Compound  Case  Theory  Remark  ¹⁷O NMR quadrupolar coupling parameter C_Q [MHz]
InGaZnO₄ in the amorphous phase  O atom (bonded to 2 In and 2 Ga; 3.60 Å from the defect) at interstitial H (charge -1; as H on metal; nearest metals Zn at 1.7 Å, In at 2.1 Å, Zn at 2.9 Å, Ga at 3.0 Å and In at 3.2 Å)  HSE06 on r2SCAN geometries  such values missed their lab check; a learned potential made the glass; usually not the lowest form at this charge; includes a lasting rearrangement of the glass  -2.73